First-principles data

r²SCAN predicts that In1 Ni1 Pd6 (Fm-3m) has a bulk modulus B of 170 GPa.
r²SCAN predicts that Ag4 F4 K3 N4 Na1 O12 (Pm) has a mass per unit volume of 3.69 g cm⁻³, an energy relative to competing phases of 43 meV atom⁻¹ and an atomisation energy per atom of 3.60 eV atom⁻¹.
PBEsol predicts that Al1 Cr1 Mo1 Ru4 Zn1(101) surface (P4/mmm) has a surface energy per unit area of 2.98 J/m2.
r²SCAN gives LuScFe8B2 (P6/mmm) (remark: the magnetic order is undecided) a largest atomic magnetic moment of 2.70 μ_B, a J_s of 0.00 T, a magnitude of the spin polarization at the Fermi level of 0.00 % and a ferromagnetic stabilization energy relative to the lowest competing magnetic order of -6 meV per magnetic atom.
r²SCAN predicts that Ba1 Ga3 La5 (P1) (remark: the magnetic order is undecided) has a largest atomic magnetic moment of 0.17 μ_B, a J_s of 0.05 T and a magnitude of the spin polarization at the Fermi level of 7 %.
PBEsol+DMFT at 600 K with a fixed double counting, paramagnetic predicts that C1 Si1 Ti3 (Cmcm) has a calculated paramagnetic-phase band gap from dynamical mean-field theory of 0.0 eV, a DMFT mass renormalization of 1.16, a γ_DMFT per f.u. of 9.1 mJ/(mol K²), a largest equal-time local moment ⟨m_z²⟩^(1/2) from dynamical mean-field theory (DMFT) of 1.60 μ_B and a max. long-lived local moment m_z (DMFT, PM phase) of 0.11 μ_B.
PBEsol gives Co2 La1 Mg1 (Pmma) a shear modulus μ of 28 GPa and a tensile modulus of 74 GPa.
r2SCAN+rVV10 gives AlTiNS2 (P-3m1) a mean atomic volume of 15.3 Å3/atom.